PdAs2F12 (P-1) | r2SCAN+rVV10 | calculated smallest direct gap: 0.99 eV